Computed values

We ran a mean-field microkinetic model on rev-vdW-DF2 (worse than guessing on published processes) on thermal ALD of Mo on Mo(110) from MoO2Br2, then NH3, then H2 (doses: 10 Pa for 2 s then 100 Pa for 10 s then 100 Pa for 10 s, with 5 s purges) (remark: this model missed its lab check; saturation is unsure, as dense layers rebuild the surface; no growth of Mo, with solid Mo2N favoured; that may be false, as this functional puts deposition too far uphill) and found that its net Mo atom uptake per ALD cycle at 400 °C is 0.00 atoms/nm².